DFT results

r2SCAN-D4//ωB97X-D3(BJ) predicts that the gas-phase dissociative electron attachment e⁻ + PFBr → PBr + F⁻ (remark: not checked against measurements) has a 0 K thermochemical threshold energy of 1.50 eV.
HSE06 on r2SCAN geometries gives an O atom (bonded to 2 Ga and 2 Zn; 3.60 Å from the defect) at interstitial H (charge -1; as a hydroxyl; nearest metals Zn at 2.5 Å, In at 2.5 Å, In at 2.7 Å, Zn at 2.7 Å and Zn at 2.8 Å) in amorphous InGaZnO4 (cooled at 270 K/ps) (remark: such values missed their lab check; a learned potential made the glass; the structure isn't a minimum in HSE06; it may ionize in a larger cell; metals trap two of the electrons, and in HSE06 such forms are almost never as stable as charge +1; includes a lasting rearrangement of the glass) an oxygen-17 quadrupolar coupling C_Q of 2.65 MHz.
HSE06 (partly with r2SCAN force constants) + T-matrix and Boltzmann transport predicts that a vacancy on the Zn sublattice of ZnO (zinc oxide) (charge state -2, free-carrier scattering neglected, defect concentration 1 × 10²⁰ cm⁻³, T = 300 K, RTA) (remark: the same calculation in r2SCAN missed its lab check on dopants that give free carriers; the defect's scattering is probably a little low; a lower structure may have been missed; this charge state may not be the stable one; rough, as an atom is too loosely held to be harmonic) has a vibrational frequency below which modes carry 50% of the phonon heat flux of 1.8 THz and a mean free path below which phonons carry 50% of the heat of 98 nm.
PBEsol ΔSCF on r2SCAN+rVV10 geometries predicts that a surface Hf atom (bonded to 6 O, and to I of the adsorbate; 3.2 Å below the adsorbate-free surface's top heavy atom) beside reacted HI (split into I (on Hf) and H (on O)) on amorphous HfO2 with 6.7 OH per nm² (coverage 0.84 per nm²) (remark: its lab check passed, but had no case like this; one small patch, and a learned potential made the glass; other products may be lower; less sure for a transition metal in a compound) has a ΔBE(Hf 4f7/2) vs. the substrate peak of 0.22 eV.
r2SCAN with semicore states predicts that an In atom (bonded to 5 O at 2.05 to 2.31 Å) (the lower in coupling of 2 such) in amorphous mixed oxide of indium, gallium and zinc in the atomic proportions 3:1:1 (quenched sample no. 2, free of defects) (remark: such values missed their lab check, which had only other elements; a learned potential made the glass) has a C_Q(¹¹⁵In) of -267 MHz.
PBE0-D3(BJ)//ωB97X-D3(BJ) gives the gas-phase dissociative electron attachment e⁻ + Cu(CO)2 → Cu(CO)⁻ (as loosely held pieces) + CO (remark: not checked against measurements; a ground state's spin is unsure) a 0 K thermochemical threshold energy of 0.64 eV.
HSE06 on r2SCAN geometries predicts that a Ga atom (with a share of the trapped electrons; neighbours O at 1.92, 1.92 and 1.93 Å; H at 2.15 Å; nearest metal Ga at 2.44 Å; 1.54 Å from the defect) at an O vacancy holding one H (charge -1; as H on metal; the missing O was bonded to 3 Ga; nearest metals Ga at 1.5 Å, Ga at 1.7 Å, Ga at 1.9 Å, Ga at 3.3 Å and Ga at 3.5 Å) in amorphous oxide of Ga and Zn in the atomic ratio 5:1 (remark: such values missed their lab check; a learned potential made the glass; metals trap two of the electrons, and in HSE06 such forms are almost never as stable as charge +1) has a ⁷¹Ga NMR quadrupolar coupling parameter C_Q of -31.7 MHz and an EFG asymmetry parameter η of 0.09.
r2SCAN+rVV10 predicts that Yb-doped m-HfO2 (P21/c), 12.5 cat% Yb, with 3.12% compensating O vacancies (cell and ions relaxed to zero stress, single Hf28Yb4O62 SQS cell) has a β of 99.3 deg and an average volume per cation of 34.92 Å³.